DFT results

DFT-r2SCAN run on cuprostibite (dicopper antimonide) finished: density of states within about 0.4 eV of the Fermi level = 0.280 states/eV per atom
DFT-PBEsol run on rhombohedral ordered Ga₀.₆Al₀.₄P (R3m), (112̄0) surface, thickness t = 5.8 Å finished: electron affinity = 5.16 eV